Within HISS, tetragonal Sn2CSi5 in No. 111 is found to have a θD from the mean sound velocity of 486.0 K.
Within SevenNet-0 (machine-learned potential), cubic Fe3Ir in No. 223 is found to have an incompressibility of 234 GPa.
Within HSEsol, orthorhombic Ag2GeTe2O in No. 36 is found to have a computed lowest direct band-gap energy E_dir of 0.750 eV and a hole eff. mass (directional harmonic avg.) of 0.531 m₀.
triclinic NbN2F4 in No. 2 was studied in rVV10, where its incompressibility equals 17 GPa.
hexagonal Al3NP2 in No. 186 (2.5 GPa) was studied in DFT (r2SCAN), where its mean atomic volume equals 16 Å3/atom.
Within DFT-PBEsol, monoclinic GaAlB2P4 in No. 8 (remark: without LO-TO splitting) is found to have a highest optical phonon frequency at Γ of 718 cm-1.
rhombohedral NaSbTe2 in No. 160 was studied in DFT-PBEsol, where its minimum optical phonon frequency ω_min at the Γ point (imaginary modes negative) equals 84.22 cm-1.
Within SevenNet-0 (machine-learned potential), tetragonal Hg2SnGeSb4 in No. 82 (remark: without LO-TO splitting) is found to have a highest optical phonon frequency at Γ of 170 cm-1.
Within DFT (r2SCAN), orthorhombic V6B3C in No. 38 is found to have a minimum optical phonon frequency ω_min at the Γ point (imaginary modes negative) of 242.4 cm-1.
rhombohedral CsAlSbH in No. 160 was studied in PET-MAD-S 1.6 (machine-learned potential), where its enthalpy of formation equals -0.5 eV/atom.
monoclinic VGe2I6 in No. 12 was studied in r2SCAN+rVV10, where its conduction-band effective mass equals 0.41 m₀.
monoclinic Ag2ZnSiS3Se in No. 8 was studied in MACE-MPA-0 (machine-learned potential), where its mean atomic volume equals 22 Å3/atom.
Within optPBE-vdW, tetragonal KNaLiAsS4 in No. 82 is found to have a mean atomic volume of 24 Å3/atom.
Within HSE12, tetragonal FrGaO2 in No. 122 ((001) in-plane biaxial strain of -2.4%) is found to have a computed lowest direct band-gap energy E_dir of 5.107 eV.
tetragonal TiMoRu in No. 129 was studied in DFT (LDA), where its mean atomic volume equals 14 Å3/atom.
Within rMS-RPBEl, BaSrZn4 in P6/mmm (on the lattice of BaSrAu4) is found to have an electronic DOS in a window of about ±0.2 eV centered on the Fermi energy of 0.902 states/eV per atom.
Within hybrid DFT (HSE06), tetragonal Sc2RhZn in No. 123 is found to have an electronic DOS in a window of about ±0.2 eV centered on the Fermi energy of 0.368 states/eV per atom, a modulus of rigidity (Hill average) of 55.57 GPa, a Young's modulus (Voigt–Reuss–Hill average) of 141.7 GPa, a C11 of 177.3 GPa, a C12 of 70.93 GPa and a C13 of 78.93 GPa.
Within PET-MAD-S 1.6 (machine-learned potential), trigonal Pt2In2Sn in No. 164 is found to have an incompressibility of 100 GPa.
cubic KSrRhH6 in No. 216 ((110) in-plane biaxial strain of +1%) was studied in hybrid DFT (HSE06), where its computed lowest direct band-gap energy E_dir equals 4.457 eV.
Within DFT (r2SCAN), β-NbNO is found to have a minimum optical phonon frequency ω_min at the Γ point (imaginary modes negative) of 152.1 cm-1, a κl,avg (300 K) of 20.03 W m-1 K-1 and an isotropic average of the lattice thermal conductivity tensor at room temperature in the absence of isotopic disorder of 20.05 W m-1 K-1.
Within DFT (r2SCAN), monoclinic CsVBr6 in No. 12 is found to have a lattice constant a of 10.87 Å, a length of lattice vector b of 7.380 Å, a cell length c of 8.846 Å, a density ρ of 3.811 g/cm³, a mean nearest-neighbor separation of 2.599 Å and a conventional unit-cell parameter β of 125.5 deg.
L12 VRh3 (uniaxial strain ε = +0.75% along [111]) was studied in DFT (r2SCAN), where its electronic DOS in a window of about ±0.2 eV centered on the Fermi energy equals 0.557 states/eV per atom, its average band velocity magnitude at EF equals 5.089 10⁵ m/s, its E_strained − E_unstrained equals 1.182 meV atom⁻¹ and its uniaxial stress σ (positive in tension) equals 3.716 GPa.
Within r2SCAN+D3(BJ)-ATM, tetragonal Cs2TiIBr4Cl in No. 107 is found to have a mean atomic volume of 35 Å3/atom.
Within DFT-PBEsol, cubic NbOsAs in No. 216 is found to have a modulus of rigidity (Hill average) of 73.70 GPa, a Young's modulus (Voigt–Reuss–Hill average) of 198.4 GPa, a C11 of 293.8 GPa, a C12 of 175.6 GPa and a C44 of 85.45 GPa.
hexagonal CsLaS2 in No. 194 was studied in PBEsol+SOC, where its hole eff. mass (directional harmonic avg.) equals 1.131 m₀.
Within DFT (r2SCAN), tetragonal Ca2AuIn in No. 123 (remark: doubtful) is found to have an average band velocity magnitude at EF of 5.434 10⁵ m/s.
monoclinic ZnGaAlS2O2 in No. 5 was studied in DFT (r2SCAN), where its mean atomic volume equals 16 Å3/atom.
Within HSE06+D3, trigonal H2Sb2ZrO6 in No. 164 is found to have a mean atomic volume of 16 Å3/atom.
Within HISS, tetragonal TiTaCu in No. 129 (3 GPa) (remark: without LO-TO splitting) is found to have a highest optical phonon frequency at Γ of 269 cm-1.
rhombohedral Y3Sc2Al2N7 in No. 166 was studied in EV93, where its conduction-band effective mass equals 0.29 m₀.
trigonal BaSn2Te3 in No. 164 was studied in hybrid DFT (HSE06), where its lattice constant a equals 4.652 Å, its cell length c equals 11.53 Å, its density ρ equals 5.822 g/cm³ and its mean nearest-neighbor separation equals 3.267 Å.
Within DFT-PBEsol, rhombohedral Li4HgSb2 in No. 166 (remark: without LO-TO splitting) is found to have a highest optical phonon frequency at Γ of 351 cm-1.